r2SCAN+rVV10//rev-vdW-DF2 run on hexagonal MoSi₂(101̄1) slab with a layer of P adatoms on its Si-terminated surface, periodic surface cell of 1.07 square nanometres (remark: not checked against measurements; the surface itself rearranges; at best metastable in rev-vdW-DF2; lies above a mixture of thinner and denser layers in rev-vdW-DF2) finished: ΔEf per adsorbate at 15.9 nm^-2 vs. PH₃(g) and H₂(g), mean = -0.26 eV